Computed values

We ran r2SCAN on the (010) surface of In2ScAlN4 (space group Cm) (6.9 Å film) and found that its EA is 3.54 eV.
When the (010) surface of Sc2InN3 (space group Immm) (9.1 Å film) is calculated with PBE, the EA is 2.66 eV.
When a two-dimensional structure of BrIPb (space group R3m, no. 160) (2 ML) is calculated with rev-vdW-DF2 (remark: doubtful), the EA is 4.48 eV.
When CGePbSi (11-20) (space group R3m, no. 160) (3.9-Å-thick slab) is calculated with PBE, the EA is 3.90 eV.
We ran PBEsol on ordered Sn0.25Si0.75 (010) (space group Fmm2, no. 42) (film thickness: 14.5 Å, termination: H) and found that its EA is 3.92 eV.
When the (101) surface of Sc2BiO4Br (space group P4/mmm) (7.2 Å film) is calculated with PBE, the EA is 2.56 eV.
When the (010) surface of Na2CuF4 (space group P21/c) (13.8 Å film) is calculated with PBEsol, the EA is 4.33 eV.
We ran HSEsol on ordered AlP0.5As0.5 (100) (space group Pmn21, no. 31) (9.9-Å-thick slab) and found that its EA is 4.57 eV.
We ran r²SCAN+D3(BJ) on a sheet of WSeTe (space group R3m) (4 layers) (remark: doubtful) and found that its EA is 3.27 eV.
When ordered Hf0.5Ti0.5O2 (100) (space group P21, no. 4) (14.8-Å-thick slab) is calculated with PBE, the EA is 4.93 eV.
When β-N4Si3 (0001) (4.4-Å-thick slab) is calculated with LDA, the EA is 4.91 eV. Experimentally, N4Si3 (amorphous) has an electron affinity of 2 eV.
When monoclinic AlNbO4 (001) (6.2-Å-thick slab) is calculated with PBE, the EA is 3.15 eV.
We ran LDA on a two-dimensional structure of CrGeTe3 (space group R-3, no. 148) (thickness 1 layer) and found that its EA is 4.87 eV.
We ran HSE06+D3(BJ) on AlLi2O4V (100) (space group Pmmn, no. 59) (10.1-Å-thick slab) and found that its EA is 1.40 eV.
When BrLaSe (010) (space group Pnma, no. 62) (9.0-Å-thick slab) is calculated with HSE06@PBE, the EA is 3.49 eV.
We ran LDA on As2Ga3P (010) (space group Imm2, no. 44) (12.0-Å-thick slab) and found that its EA is 4.26 eV.
We ran LAK on the (001) surface of SnGe2O6 (space group C2/c) (8.0 Å film) and found that its EA is 5.72 eV.
We ran HSE06@PBE on O2PbSn (110) (space group Imma, no. 74) (7.9-Å-thick slab) and found that its EA is 3.04 eV.
We ran RPBE+D3(BJ) on a two-dimensional structure of InS (space group P63/mmc, no. 194) (4 ML) and found that its EA is 4.84 eV.
We ran PBE+D3(BJ) on a (110)-oriented surface of stishovite (O2Si) (space group P42/mnm, no. 136) (8.9-Å-thick slab) and found that its EA is 4.07 eV. Experiment gives O2Si (phase not stated) an electron affinity of 0.9 eV.
When ordered Cd0.6Hg0.4S0.8Se0.2 (11-20) (space group R3m, no. 160) (6.4-Å-thick slab) is calculated with PBE, the EA is 4.44 eV.
We ran PBEsol+D3 on a two-dimensional structure of ordered AlSe0.5S0.5 (space group R3m, no. 160) (2 ML) and found that its EA is 4.11 eV.
When CCdSiTe (11-20) (space group P3m1, no. 156) (7.7-Å-thick slab) is calculated with PBE, the EA is 4.06 eV.
We ran r2SCAN on GaLiO2 (001) (space group I41/amd, no. 141) (10.7-Å-thick slab) and found that its EA is 3.67 eV.